Simulation summary

amorphous InGaZnO4 of low density (4.75 g/cm³), O atom (bonded to 1 In and 2 Ga; 3.05 Å from the defect) at interstitial H (charge -1; as H on metal; nearest metals Ga at 1.6 Å, In at 2.3 Å, Zn at 2.7 Å, Ga at 3.0 Å and Ga at 3.0 Å) by r²SCAN (remark: such values missed their lab check; a learned potential made the glass; usually not the lowest form at this charge; includes a lasting rearrangement of the glass) → ¹⁷O NMR quadrupolar coupling parameter C_Q 5.24 MHz, electric field gradient asymmetry parameter 0.65